DFT results

Calculations on AlAu₂Ca₂ (C2/c) with r2SCAN yield a ΔH_f of -0.74 eV/atom.